First-principles data

## L21 GaPd₂Sc, (110) surface plane, 6.7 Å film
DFT (r2SCAN) results
surface formation energy: 1.28 J/m²

## cubic InFe₂Nb [Fm3̄m, #225], (110) surface plane, 4.3 Å film
DFT-PBEsol results
surface formation energy: 1.99 J/m²

## hexagonal NiFe₂Mn [P6̄m2, #187], (112̄0) surface plane, 7.3 Å film
PET-OMat-S (machine-learned potential) results
surface formation energy: 2.63 J/m²

## MgZn6Ga2 [Immm], (010) surface, 14.9 Å film
DFT (r2SCAN) results
surface formation energy: 0.94 J/m²

## orthorhombic Al₂ZnAu₂ [Pmmn, #59], (100) surface plane, 10.7 Å film
SOGGA results
remark: doubtful: it includes the strain energy of another functional's geometry
surface formation energy: 1.24 J/m²

## rhombohedral GeSi₃C [R3̄m, #166], (112̄0) surface plane, 7.2 Å film
r2SCAN+SOC results
remark: doubtful: it includes the strain energy of another functional's geometry
surface formation energy: 1.16 J/m²

## tetragonal ordered Cd₀.₂Hg₀.₈Se₀.₄Te₀.₆ [I4̄m2, #119], (100) surface plane, 9.0 Å film
HSEsol results
remark: doubtful: it includes the strain energy of another functional's geometry
surface formation energy: 0.20 J/m²

## monoclinic Hg₃Se₂Te [Cc, #9], (010) surface plane, 20.0 Å film
DFT (LDA) results
remark: doubtful: it includes the strain energy of another functional's geometry
surface formation energy: 0.28 J/m²